{"formula": "cubic AuAl2 (purple plague)", "sg": "Fm-3m, #225", "case": "titanium impurity atoms dissolved, element-rich limits at μ_i = μ_i(pure element) or where a vacancy formation energy reaches zero, other compounds neglected", "xc": "optB86b-vdW on r²SCAN geometries", "remark": "the same calculation in r2SCAN missed its lab check", "equilibrium E_a for Al-vacancy-assisted diffusion from the ground-state site, Au-rich [eV]": 2.04, "activation energy for Al-vacancy-mediated diffusion at equilibrium under Al-rich conditions, referenced to the most stable site [eV]": 2.70}